We ran r²SCAN on CaGaGeH (P3m1) and found that its calculated VBM–CBM gap is 0.72 eV.
When Bi substituting for Sn in SnGe2O6 (C2) (1 in 4) is calculated with GGA-PBEsol, the ΔE_sub is 2.27 eV.
We ran GGA-PBEsol on TiMoN2 (P-6) and found that its enthalpy of formation is -1.13 eV atom⁻¹.
We ran r2SCAN+rVV10 on Mg5In2 (C2/m) and found that its electronic DOS in a window of about ±0.4 eV centered on the Fermi energy is 0.332 states/eV per atom.
We ran PET-OMat-S (machine-learned potential) on the Sc_Ta defect (site 2 of 2) in TiTa3C4 (Pmmm) (1/12 substitution) and found that its ΔE_sub is -0.61 eV.
When SnSiO4 (P-421m) is calculated with r²SCAN, the a-axis length is 4.466 Å, the c lattice constant is 5.923 Å, the volumetric mass density is 5.926 g/cc, the average distance from each atom to its closest neighbor is 1.831 Å and the shortest interatomic distance is 1.792 Å.
We ran MACE-MPA-0+D3(BJ) (machine-learned potential) on the In_Hg defect (site 1 of 2) in HgZnS2 (P3m1) (1/8 substitution) and found that its ΔE_sub is -1.08 eV.
We ran optB88-vdW on a two-dimensional (2D) nanosheet of SrBiS2F (P4/nmm) (2L) (remark: doubtful: the k-points may have missed a band edge, or a crossing of bands) and found that its E_vac − E_CBM is 4.66 eV.
When the (11-20) facet of sodium yttrium tetrafluoride (R-3m) (3.8 Å thick film) is calculated with DFT-LDA, the surface energy γ is 0.54 J/m^2.
When Hf substituting for Nb (next to 12 Co and 4 Nb) in TaNb3Co8 (P-4m2) (1 in 6) is calculated with DFT-LDA, the a-axis length is 4.671 Å, the c lattice constant is 6.607 Å, the doped-site bond distance d_avg, averaged over the 16 nearest neighbours is 2.794 Å and the ΔV/V (per-atom volumes) is 0.725 %.
We ran SevenNet-0 (machine-learned potential) on Bi2ScTiO6 (R3) and found that its volume is 13.4 Å³ per atom.
We ran SevenNet-l3i5 (machine-learned potential) on Sb2AsPO10 (C2) and found that its isotropic shear modulus μ (Hill approximation) is 42.38 GPa, its VRH Young's modulus is 108.1 GPa, its maximum zone-centre phonon frequency ω_max of the modelled cell is 973.6 cm^-1, its mixing enthalpy with respect to C2/c SbPO5 and C2/c SbAsO5 is 7.784 meV per atom, its Poisson's ratio νH in the Hill approximation is 0.276 and its aggregate compressional wave velocity VP is 5.521 km/s.
When a (001) slab of niobium monoboride (roughly 8 Å in thickness, outermost Nb sites occupied by Ta) is calculated with GGA-PBEsol, the WF is 3.73 eV.
When TiVO4 (Cmcm) is calculated with SevenNet-0 (machine-learned potential), the volume is 12.5 Å³ per atom.
We ran GGA-PBEsol on a neutral C vacancy in α-Ta2C (P-3m1) (under -1.5% of biaxial strain in the (0001) plane, 27-atom cell, C-rich) and found that its E_form is 2.96 eV.
We ran GGA-PBE on the (110) facet of β-tin elemental silicon (8.5 Å thick film) and found that its surface energy γ is 1.14 J/m^2. When Si (Fd-3m) is measured, the surface energy is 1.81 J/m² (single crystal, (110) face, double cantilever beam).
When the (11-20) surface of TiNbN2 (P3m1) (4.8 Å film) is calculated with GGA-PBEsol, the WF is 3.27 eV.
We ran GGA-PBE on the (10-10) facet of TaSiC2 (P6_3mc) (13.9 Å thick film) and found that its WF is 4.71 eV.
We ran GGA-PBE on NaAlGe (P4/nmm) and found that its a-axis length is 4.191 Å, its c lattice constant is 7.447 Å, its volumetric mass density is 3.114 g/cc, its average distance from each atom to its closest neighbor is 2.811 Å and its shortest interatomic distance is 2.640 Å. In the lab, it shows a = 4.163, c = 7.415 Å (anti-PbFCl type, single crystal, single-crystal XRD).
When the (0001) facet of InCu3O2 (R-3m) (9.8 Å thick film) is calculated with RPBE (remark: doubtful: it includes the strain energy of another functional's geometry), the surface energy γ is 0.01 J/m^2.
We ran revPBE on the (111) facet of AuSn2 (Fm-3m) (11.6 Å thick film) (remark: doubtful: it includes the strain energy of another functional's geometry) and found that its surface energy γ is 0.32 J/m^2.
When CaLi2 (I4/mmm) is calculated with GGA-PBEsol, the electronic DOS in a window of about ±0.2 eV centered on the Fermi energy is 0.793 states/eV per atom and the average electron speed at the Fermi level is 5.129 10⁵ m/s.
When a two-dimensional (2D) nanosheet of SnBi2Se2Te2 (R3m) (2L) is calculated with rev-vdW-DF2, the average distance from each atom to its closest neighbor is 2.974 Å, the vertical height h between the lowest and highest atoms is 24.87 Å and the avg. interlayer spacing is 13.77 Å.
We ran GGA-PBE on Cu substituting for Cd in MgCdZnO3 (Imm2) (1 in 5) and found that its ΔE_sub is 1.54 eV.
We ran DFT-LDA on HfSn3S8 (Cm) and found that its calculated largest energy gap near the Fermi level is 0.201 eV and its calculated E_gap (HOMO-LUMO) is 0.201 eV.
When MgZnHf2O6 (R3) is calculated with GGA-PBE, the enthalpy of formation is -3.04 eV atom⁻¹.
We ran GGA-PBE on HfNbGa4 (Pmmm) and found that its electronic DOS in a window of about ±0.4 eV centered on the Fermi energy is 0.466 states/eV per atom.
We ran HSE06@PBE on the (100) facet of SrCdSbF (P4/nmm) (4.4 Å thick film) and found that its calculated min. direct gap is 0.893 eV.
When the (100) facet of gallium(III) antimonide (I-4m2) (11.1 Å thick film) is calculated with GGA-PBE, the electronic DOS in a window of about ±0.2 eV centered on the Fermi energy is 0.345 states/eV per atom.
When the (11-20) facet of Mg4SiGe (R-3m) (11.2 Å thick film) is calculated with r2SCAN+D3(BJ), the surface energy γ is 1.07 J/m^2.
When the (11-20) facet of PtNi2Si6 (P-3m1) (7.9 Å thick film) is calculated with GGA-PBE, the electronic DOS in a window of about ±0.2 eV centered on the Fermi energy is 0.263 states/eV per atom.
We ran GGA-PBEsol on the v_Li (q = 0) defect in antifluorite dilithium sulfide (Fm-3m) (in the sulfur-rich limit, using a cell of 48 atoms) and found that its E_form is 1.35 eV.